Computed values

- Pb27CoSn8Te36 (Pm): r2SCAN+rVV10 bulk modulus 40 GPa
- hexagonal SnBa3N (P63/mmc): DFT (r2SCAN) formation energy -0.73 eV/atom
- L12-ordered Pt3Co, (221) facet: DFT (r2SCAN) surface energy 1.97 J/m2
- rhombohedral AlGaAsP (R3m), Cr-for-Al substitution (Cr_{Al}): the study of a defect (r2SCAN, against HSE06's band edges) defect's formation energy in mid-gap, under the growth that favours it 1.63 eV
- orthorhombic ZrY3N4 (Cmmm): r2SCAN+rVV10 theoretical band gap 0.00 eV
- InAl3As4 (P-43m), Ge on As's site: the study of a defect (r2SCAN, against HSE06's band edges, with one trapped carrier's self-interaction removed) defect's formation energy in mid-gap, under the growth that favours it 0.69 eV
- olivine-type Cd2GeO4: HSEsol theoretical least direct gap 2.80 eV, theoretical band gap with spin-orbit coupling 2.79 eV, density 6.41 g/cm³ [measured: band gap 3.15 eV (indirect), density 6.4 g/cm³ (olivine, direct density measurement)]
- orthorhombic TiCd2O4 (Pbam), neutral vacant Cd site (Va_{Cd}): DFT (r2SCAN) change of the net moment by a vacancy 0.00 μB
- monoclinic AlCdAgTe3 (Cm): r2SCAN+rVV10 bulk modulus 47 GPa
- CuAuS (Cmcm): DFT (r2SCAN) (remark: with spin-orbit coupling) energy above competing phases 48 meV/atom
- trigonal Pb2Na2S3 (P-3m1): HSE06 with spin-orbit coupling excess of the least direct gap over the band gap by HSE06 with spin-orbit coupling 0.00 eV
- orthorhombic ScPrS3 (Pnma): DFT (r2SCAN) formation energy -2.32 eV/atom
- cubic Tl3CoN6O12 (Fm-3): r2SCAN+rVV10 magnetic moment 0.00 μB/atom
- rhombohedral PtB (R-3m), (0001) facet, slab: large: RPBE adsorption energy of OH by RPBE -0.02 eV
- tetragonal AgCoHf4 (P4/mmm): DFT-PBEsol (remark: the magnetic order is undecided) largest atomic moment 0.48 μB, magnetisation 0.00 T, size of the spin polarisation at Fermi level 0.00 %, lead of parallel spins over the best other order -1 meV per magnetic atom
- rhombohedral Zr3O2 (R-3c), (0001) facet, slab: large: DFT (r2SCAN) adsorption energy of H by r2SCAN -1.09 eV
- monoclinic MgSbF5 (P21/c): r2SCAN+rVV10 depth of the self-trapped hole's level 3.51 eV, hole self-trapping energy 1.438 eV
- orthorhombic InAsSe (Pbam): r2SCAN+rVV10 bulk modulus 24 GPa
- monoclinic Pb4(CO3)Br6·H2O (P21/m), (001) facet: band alignment in G0W0 (on r2SCAN's bands) ionisation energy by G0W0 8.09 eV, electron affinity by G0W0 3.51 eV
- tetragonal Cd5Se4S (I-4): DFT (r2SCAN) formation energy -0.77 eV/atom
- K2Ca(SeO3)2 (R-3m), (0001) surface: r2SCAN+rVV10 ionization potential 4.66 eV
- Sr3Y(BO3)3 (R-3): DFT (r2SCAN) formation energy -3.18 eV/atom
- monoclinic Sn8AuPb7Te16 (Cm), spin-paired calculation: HSEsol theoretical band gap 0.00 eV
- tetragonal Sc3Si2 (P4/mbm): DFT (r2SCAN) shear modulus 68 GPa, Young's modulus 165 GPa